DFT results

When Y2Mo3O12 (phase not stated) is measured, the refractive index is 2.03 (at 589 nm, in the basal plane). According to r2SCAN shifted to the HSE06 gap, Y2Mo3O12 (C2/c) has a refractive index nb at 589 nm of 2.12, a n (λ = 589 nm, E at 27° to c) of 2.18 and a real part of the refractive index at 589 nm with the electric field 46° off the a axis of 2.22.

According to r²SCAN, monoclinic Pt5Ag6 (C2/m) has a formation energy per atom of -0.03 eV/atom.